Computed values

Formula	Space group	Method	Result	measured
Ti5InGa3	P6_3/mcm, #193	r2SCAN	maximum sphere-projected spin moment 0.32 Bohr magnetons	-
CdI2-type CoO2	-	r²SCAN+U+rVV10	maximum sphere-projected spin moment 1.04 Bohr magnetons	-
Cs2RbUSe4	P2/m	r²SCAN+rVV10	maximum sphere-projected spin moment 1.34 Bohr magnetons	-
LiWMoO3(PO4)2	Cm, #8	r²SCAN+U	maximum sphere-projected spin moment 0.42 Bohr magnetons	-
Sc2MnIr3Si4	P-4m2, #115	r2SCAN	maximum sphere-projected spin moment 3.17 Bohr magnetons	-
Co2P3O10	P-1, #2	r²SCAN+U	maximum sphere-projected spin moment 2.92 Bohr magnetons	-
Hf5Mn4Ni	P4/mmm	r2SCAN	maximum sphere-projected spin moment 3.46 Bohr magnetons	-
Ti5Fe4Au	P4/mmm	r2SCAN	maximum sphere-projected spin moment 1.86 Bohr magnetons	-
Ba3PuRe2N8	P-3m1	r2SCAN	maximum sphere-projected spin moment 3.56 Bohr magnetons	-
TaCoRuIr	Pmmm, #47	r2SCAN	maximum sphere-projected spin moment 1.34 Bohr magnetons	-
Ta3MoS8	Cm, #8	r²SCAN+rVV10	maximum sphere-projected spin moment 0.32 Bohr magnetons	-
Sr2BiFeO6	Fm-3m, #225	r²SCAN+U	maximum sphere-projected spin moment 3.91 Bohr magnetons	-
CoIr5	C2/m, #12	r2SCAN	maximum sphere-projected spin moment 2.00 Bohr magnetons	-
MgOs2O6	P4_2/mnm, #136	r2SCAN	maximum sphere-projected spin moment 1.03 Bohr magnetons; energy of the most stable non-altermagnetic spin configuration with respect to the most stable altermagnetic one -72 meV per magnetic atom	-
ZrCoSn	P-62m, #189	r2SCAN	maximum sphere-projected spin moment 1.33 Bohr magnetons; mean spin-splitting energy over the uppermost 1 eV of the occupied bands 0.009 eV; avg. spin splitting (CBM to CBM + 1 eV) 0.012 eV; maximum spin polarisation of the current 0.0 %; energy of the most stable non-altermagnetic spin configuration with respect to the most stable altermagnetic one 30 meV per magnetic atom	-
C3H3MnNaO6	P2_13, #198	r²SCAN+U+rVV10	maximum sphere-projected spin moment 4.30 Bohr magnetons; mean spin-splitting energy over the uppermost 1 eV of the occupied bands 0.002 eV; avg. spin splitting (CBM to CBM + 1 eV) 0.012 eV; energy of the most stable non-altermagnetic spin configuration with respect to the most stable altermagnetic one 0.0 meV per magnetic atom	-
Cs2TcI6	Fm-3m, #225	r²SCAN+rVV10	maximum sphere-projected spin moment 2.37 Bohr magnetons	-
Mn2PtAu6	C2/m, #12	r2SCAN	maximum sphere-projected spin moment 4.26 Bohr magnetons	-
Cs3PaU2Se6	C2/m, #12	r²SCAN+rVV10	maximum sphere-projected spin moment 2.66 Bohr magnetons	-
FeRh6Al	C2/m	r2SCAN	maximum sphere-projected spin moment 3.35 Bohr magnetons	-
Y7CoS5	Cmcm	r2SCAN	maximum sphere-projected spin moment 1.62 Bohr magnetons	-
CrZrTaO6	P42nm	r²SCAN+U	maximum sphere-projected spin moment 2.45 Bohr magnetons; energy of the most stable non-altermagnetic spin configuration with respect to the most stable altermagnetic one -0.9 meV per magnetic atom	-
C20H30Cl2MnN8O4	P-1, #2	r²SCAN+rVV10	maximum sphere-projected spin moment 4.18 Bohr magnetons	-
Sc8PtAg2	C2/m, #12	r2SCAN	maximum sphere-projected spin moment 0.23 Bohr magnetons	-
LaScFe2Ge2C	Cm	r2SCAN	maximum sphere-projected spin moment 2.01 Bohr magnetons	-
NaCe2Se4	I-42d, #122	r2SCAN	maximum sphere-projected spin moment 0.74 Bohr magnetons; energy of the most stable non-altermagnetic spin configuration with respect to the most stable altermagnetic one -16 meV per magnetic atom	-
UHICl	R3m, #160	r²SCAN+rVV10	maximum sphere-projected spin moment 2.33 Bohr magnetons	-
Gd3O4Cl	Cmcm	r2SCAN	maximum sphere-projected spin moment 6.84 Bohr magnetons; energy of the most stable non-altermagnetic spin configuration with respect to the most stable altermagnetic one -2.5 meV per magnetic atom	-
perovskite RbCoF3	-	r²SCAN+U	maximum sphere-projected spin moment 2.64 Bohr magnetons	RbCoF3 (phase not stated): ordered moment = 3 μB (for Co, 4.2 K)
Ti3Nb2In	P4/mmm	r2SCAN	maximum sphere-projected spin moment 0.98 Bohr magnetons	-
Hf4CoAu	P4/mmm, #123	r2SCAN	maximum sphere-projected spin moment 1.39 Bohr magnetons	-
NiCoMnS3	P2_1/m, #11	r²SCAN+rVV10	maximum sphere-projected spin moment 3.46 Bohr magnetons	-